[r²SCAN+rVV10] free-standing (111) slab of monoclinic (P21/c) ZrO2 with 6 cation layers, bare, doped with 1 Ti for Zr per 49 Å² cell, dopants in the outermost cation layer (remark: not checked against measurements): mean effective co-ordination number of titanium = 3.8, average length of the bonds formed by titanium = 1.857 Å, mean Ti Bader charge = 2.25 e, average change in bond vectors far from the dopants = 0.01 Å